hybrid DFT (HSE06) gives Cr substituting for Mo (next to 3 S and 3 Se) in TaMoS3Se [P1] (1 in 4) (remark: doubtful: the cells may be in different spin or electronic states, so their differences needn't come from the stated change) a DOS within ~0.4 eV of EF of 0.162 states/eV per atom, a degree of spin polarisation around EF of -15.41 % and a net spin magnetic moment per cell of 1.966 μ_B.
PET-OMAD-S (machine-learned potential) predicts that Sc2Pd2Ag [P4/mbm] has an atomic volume of 17.9 Å3/atom.
hybrid DFT (HSE06) gives ordered Sc0.75Al0.25N [Pmmn, no. 59] a cell parameter a of 3.095 Å, a cell parameter along the b axis of 4.449 Å, a unit cell dimension c of 12.37 Å, a density ρ of 4.247 g/cm^3, a mean nearest-neighbour (NN) spacing of 2.157 Å and a shortest nearest-neighbor distance of 2.102 Å.
DFT (LDA) predicts that ZnTi6As2 [P-62m, no. 189] has a DOS within ~0.2 eV of EF of 0.746 states/eV per atom.
DFT (LDA) predicts that Ga3AlP2As2 [Pm] has a calculated maximum gap around the Fermi energy of 1.171 eV and a calculated HOMO-LUMO energy gap ΔEHL of 1.171 eV.
DFT (r2SCAN) gives ordered Mg0.4Hg0.2Zn0.4Se [R3m, no. 160] a ΔEf of -0.95 eV per atom.
In the lab, USb (phase not stated) shows an ordered moment of 2.82 μB (for U, 4.2 K). DFT (r2SCAN) gives USb [Pm-3m] a DOS within ~0.4 eV of EF of 1.089 states/eV per atom, a degree of spin polarisation around EF of 77.79 % and a maximum local spin moment of 2.717 μ_B.
MGGAC gives AlIn2PSb2 [I-4m2, no. 119] a calculated maximum gap around the Fermi energy of 1.301 eV and a calculated HOMO-LUMO energy gap ΔEHL of 1.301 eV.
DFT (PBEsol) predicts that the (11-20) face of CoBaF6 [R-3m, no. 166] (7.3 Å thick) (remark: doubtful) has a surface energy γ of 0.22 J/m^2.
DFT (PBEsol) predicts that PtTiBa [P4/nmm, no. 129] has a B0 of 51 GPa.
DFT (PBEsol) gives Cu2ZnHfS4 [P-42m] a cell parameter a of 5.406 Å, a unit cell dimension c of 5.262 Å, a density ρ of 5.391 g/cm^3, a mean nearest-neighbour (NN) spacing of 2.301 Å and an average bond length from Cu to its 4 closest atoms of 2.281 Å.
hybrid DFT (HSE06) predicts that a neutral F vacancy (1-fold site) in BaAg2TiF8 [P2/m] (36-atom cell) has a mean radial displacement of the defect's first coordination shell (positive outward) of 0.477 Å and a largest atomic shift in the host crystal of 0.977 Å.